First-principles data

## amorphous SiO2 (4.1 OH/nm²), etch step (*O)SiF3 + HF(g) → *OH + SiF4(g) (HF breaking the last Si-O back bond; once the site has reacted with 1 HF), Si site, starting bonds (Å): F 1.56, F 1.57, F 1.57, O 1.59, cell 1.45 nm²
ωB97M-V//r2SCAN+rVV10 with a CCSD(T) cluster correction results
remark: not checked against measurements; one patch of a glass that a learned potential made; one site of one small amorphous model; the surface is metastable, as it has a lower form
adsorption energy of the reactant in the initial state, negative when bound: -0.67 eV
reaction energy from the separated reactants to the separated products: 0.00 eV
reaction energy to the adsorbed products, referenced to the separated reactants, excluding desorption: -0.35 eV
energy change on desorption of the gaseous product: 0.35 eV

## H/Si(001)-(2×1), H-covered everywhere but the reaction site, reaction SiCl2(g) → SiCl2* (addition to dangling bonds; the Si atom bridges the two sites) at the two atoms of one dimer (bare Si and bare Si), surface cell area 2.36 nm²
rev-vdW-DF2//r2SCAN+rVV10 results
remark: not checked against measurements; one of the step's bonds has already formed
ΔE_ads before reaction (negative if bound): -1.89 eV